Calculated properties

| Crystal | Theory | Distance to the nearest Ir atom (at its lowest site) [Å] | Height above the clean surface's outermost atom (at its lowest site) [Å] | Bader charge (at its lowest site) [e] | Magnitude of its Hirshfeld spin moment (at its lowest site) [μB] | Energy in the hcp hollow less that in the fcc hollow [eV] |
|---|---|---|---|---|---|---|
| one Cu adatom on the Ir(111) surface biaxially compressed by 1.5% | r²SCAN+rVV10 | 2.49 | 1.95 | 0.31 | 0.00 | 0.035 |